Calculated properties

When the protolytic elimination of HCl from NiClI + HI to form NiI2 in the gas phase is calculated with ωB97X-D3(BJ), the Ni-I distance (new bond in the first product) is 2.38 Å, the Ni-I Mayer bond order (new bond in the first product) is 1.29, the Hirshfeld charge on the Ni in the first product is 0.27 e, the H-Cl distance (new bond in the second product) is 1.28 Å and the H-Cl Mayer bond order (new bond in the second product) is 0.99.